## alpha-CaF2, F-site P (P_F), atoms exchanged with reservoirs of the pure elements
DFT-HSE06 results
remark: not checked against measurements
energetically most favorable charge state, Fermi level halfway between VBM and CBM: 2 e
E_f(q = +2, E_F = E_VBM): 0.35 eV

## P_Cl substitutional defect in freestanding single-layer β-ZrNCl
DFT-HSE06 results
remark: a further charge may be stable
ground-state charge for electron chemical potential at midgap: 1 e
q_max (stable charge states): 2 e
minimum stable defect charge q_min: -1 e

## single Al atom adsorbed on free-standing puckered GeS monolayer
rev-vdW-DF2 results
ground-state charge for electron chemical potential at midgap: 1 e

## Sn adatom on a freestanding InSe monolayer
DFT-HSE06 results
remark: a further charge may be stable
ground-state charge for electron chemical potential at midgap: 1 e
q_max (stable charge states): 2 e
minimum stable defect charge q_min: 0.00 e

## freestanding buckled arsenene monolayer with one adsorbed Ni atom
r2SCAN+rVV10 results
ground-state charge for electron chemical potential at midgap: 0.00 e

## Co-for-Zr substitution in a freestanding 1T-phase ZrS2 monolayer
rev-vdW-DF2 results
ground-state charge for electron chemical potential at midgap: -1 e

## an adatom of H on free-standing monolayer TiS3
rev-vdW-DF2 results
ground-state charge for electron chemical potential at midgap: 1 e

## Mo_W defect in freestanding single-layer 2H-WS2 at +4% biaxial strain
dielectric-dependent range-separated hybrid r2SCAN results
ground-state charge for electron chemical potential at midgap: 0.00 e
sole thermodynamically stable charge: 0.00 e

## Sn adsorbed on a freestanding phosphorene monolayer
DFT-HSE06 results
ground-state charge for electron chemical potential at midgap: 0.00 e
q_max (stable charge states): 1 e
minimum stable defect charge q_min: 0.00 e

## N adatom on a freestanding WSi2N4 monolayer
DFT-HSE06 results
ground-state charge for electron chemical potential at midgap: -1 e
q_max (stable charge states): 0.00 e
minimum stable defect charge q_min: -1 e

## P on N's site beside a vacancy of N in free-standing monolayer h-BN
DFT-HSE06 results
ground-state charge for electron chemical potential at midgap: 0.00 e
q_max (stable charge states): 1 e
minimum stable defect charge q_min: -1 e

## Al3 As4 In1 in P-43m, Al-site Mo (Mo_Al), ordered compound, μ_i set to the pure elements
DFT-HSE06 results
remark: a hybrid suits this metal reservoir poorly; not checked against measurements
energetically most favorable charge state, Fermi level halfway between VBM and CBM: 0.00 e
E_f(q = +1, E_F = E_VBM): 2.12 eV

## adsorbed K atom (K_ad) on free-standing monolayer 1T-HfSe2
r2SCAN+rVV10 results
ground-state charge for electron chemical potential at midgap: 1 e

## rhombohedral Sb2Te3 in R-3m, W in an interstitial position (W_i), atoms exchanged with reservoirs of the pure elements
r2SCAN+rVV10 with HSE06 band edges results
remark: an unsure finite-size correction; a lower state may be missing; not checked against measurements
energetically most favorable charge state, Fermi level halfway between VBM and CBM: 0.00 e

## Al on Sn's site in free-standing monolayer SnS (puckered)
dielectric-dependent range-separated hybrid r2SCAN results
ground-state charge for electron chemical potential at midgap: 1 e
q_max (stable charge states): 1 e
minimum stable defect charge q_min: -1 e

## substitutional Ni on the Mo site next to S vacancy in freestanding 2H-MoS2 monolayer
DFT-HSE06 results
ground-state charge for electron chemical potential at midgap: 0.00 e
q_max (stable charge states): 1 e
minimum stable defect charge q_min: -1 e